A surface Ga atom (bonded to 4 O, and to N of the adsorbate; 2.3 Å below the adsorbate-free surface's top heavy atom) beside intact adsorbed NH3 on amorphous InGaZnO$_{4}$ surface at a coverage of 6.9 OH per nm² (adsorbate coverage of 0.86 per nm²) was studied in HSE06 ΔSCF on r2SCAN+rVV10 geometries (remark: its lab check passed, but had no case like this; one small patch, and a learned potential made the glass; the surface is metastable, as it has a lower form), where its Ga 2p3/2 relative binding energy (substrate line set to zero) equals 0.54 eV.